Computed values

Within LAK with a full core hole on r2SCAN geometries, an O atom (neighbours Zn at 2.06 Å (which has 4 O), In at 2.07 Å (4 O), In at 2.09 Å (5 O)) in amorphous InGaZnO₄ with a low mass density of 4.75 g cm⁻³ (no defects, quench #4, broadening = 1 eV, energy calibrated to expt. ZnO peak) (remark: not checked against measurements; a learned potential made the glass) is found to have a peak cross-section of the O K-edge absorption (1st of 3 peaks) of 0.87 Mb, a peak cross-section of the O K-edge absorption (2nd of 3 peaks) of 0.60 Mb and a peak cross-section of the O K-edge absorption (3rd of 3 peaks) of 0.50 Mb.

An O atom (neighbours Zn at 1.98 Å (which has 4 O), In at 2.08 Å (5 O), In at 2.12 Å (5 O)) in amorphous indium gallium zinc oxide with an atomic ratio of In:Ga:Zn = 5:1:3 (no defects, quench #4, broadening = 1 eV, energy calibrated to expt. ZnO peak) was studied in r2SCAN with half a core hole (remark: not checked against measurements; a learned potential made the glass), where its peak cross-section of the O K-edge absorption (1st of 4 peaks) equals 0.88 Mb, its peak cross-section of the O K-edge absorption (2nd of 4 peaks) equals 0.96 Mb, its peak cross-section of the O K-edge absorption (3rd of 4 peaks) equals 0.81 Mb and its peak cross-section of the O K-edge absorption (4th of 4 peaks) equals 0.47 Mb.

Within r2SCAN with half a core hole, an O atom (of a hydroxyl; neighbours Ga at 1.89 Å (which has 4 O), Zn at 2.04 Å (5 O); H at 1.005 Å; 1.0 Å from the defect) at interstitial H (charge +1; as a hydroxyl; nearest metals Zn at 2.3 Å, Ga at 2.4 Å, Zn at 2.9 Å, Zn at 3.0 Å and In at 3.0 Å) in amorphous In-Ga-Zn oxide (In:Ga:Zn = 2:1:1) (1 eV broadening, energy scale calibrated to ZnO's measured peak) (remark: not checked against measurements; a learned potential made the glass; the structure isn't a minimum in HSE06) is found to have a peak cross-section of the O K-edge absorption (1st of 2 peaks) of 0.80 Mb and a peak cross-section of the O K-edge absorption (2nd of 2 peaks) of 1.28 Mb.

Within r2SCAN with a full core hole, an O atom (neighbours Ga at 1.82 Å (which has 4 O), In at 2.06 Å (5 O), In at 2.15 Å (5 O)) in amorphous indium gallium zinc oxide with an atomic ratio of In:Ga:Zn = 4:2:3 (no defects, quench #4, broadening = 1 eV, energy calibrated to expt. ZnO peak) (remark: not checked against measurements; a learned potential made the glass) is found to have a peak cross-section of the O K-edge absorption (1st of 3 peaks) of 0.84 Mb, a peak cross-section of the O K-edge absorption (2nd of 3 peaks) of 0.72 Mb and a peak cross-section of the O K-edge absorption (3rd of 3 peaks) of 0.58 Mb.